First-principles data

Compound & Symmetry & System & Functional & Lattice constant a [Å] & Lattice constant c [Å] & Mean distance from the doped site to its 9 nearest neighbours [Å] & Change in volume per atom [%] \\
\hline
S$_6$TaTe$_2$W$_3$ & P3m1 & Sb on the Te site (SbTe) (9-fold site), 1 in 6 & r2SCAN+D3(BJ) & 3.241 & 26.02 & 3.163 & -0.770 \\